First-principles data

formula & case & functional & remark & result \\
\hline
Fm-3m Co(111) on P63/mmc WSe2(0001) & - & r2SCAN+rVV10 with HSE06 band edges & this method failed a lab check: a barrier's change between two metals on one substrate & n-type barrier height 0.61 eV; p-type barrier height 0.80 eV \\
Br as an interstitial at the interface of Si0.5Ge0.5 on Si(110) & 1.19×10¹⁴ per cm² & HSE06 & another sort of site lies lower; the alloy is an ordered stand-in & segregation energy from bulk Si -0.19 eV; interfacial segregation energy relative to bulk Si$_{0.5}$Ge$_{0.5}$ 0.02 eV; ΔE for impurity transfer (bulk Si → bulk Si$_{0.5}$Ge$_{0.5}$) -0.21 eV \\
I-42d ZnGeAs2(110) on I-42d CuAlSe2(110) & - & HSE06 & not checked against measurements & valence-band offset (ZnGeAs$_{2}$ minus CuAlSe$_{2}$) 0.71 eV; conduction-band offset (ZnGeAs$_{2}$ minus CuAlSe$_{2}$) -0.55 eV \\
Al$_{0.7}$Be$_{0.3}$O$_{1.16}$N$_{0.13}$ deposited on GaN & - & r2SCAN with hybrid band edges & a learned potential made the glass & valence-band offset (GaN minus Al$_{0.7}$Be$_{0.3}$O$_{1.16}$N$_{0.13}$) 0.88 eV \\
ZnTiO$_{3}$(0001) grown on ThS$_{2}$(001) & - & r2SCAN+rVV10 & - & interfacial work of separation 1.39 J m⁻²; minimum distance across the interface d$_{min}$ 2.31 Å; interface dipole -1.16 eV \\
Gd5Si3 on Si(111), with segregated Bi & - & r²SCAN & - & interfacial energy σ -0.09 J m⁻² \\
In$_{0.0625}$Al$_{0.6875}$Ga$_{0.25}$N–GaN heterointerface grown on GaN(0001) & - & HSE06 + spin-orbit coupling & - & conduction-band offset (GaN minus In$_{0.0625}$Al$_{0.6875}$Ga$_{0.25}$N) -0.597 eV; calculated E$_{g}$(In$_{0.0625}$Al$_{0.6875}$Ga$_{0.25}$N) 4.213 eV; calculated E$_{g}$(GaN) 3.223 eV \\
V$_{2}$AlC(0001) grown on Ta$_{3}$N$_{5}$(110) & - & r2SCAN+rVV10 & - & minimum distance across the interface d$_{min}$ 1.89 Å; interface dipole 0.59 eV \\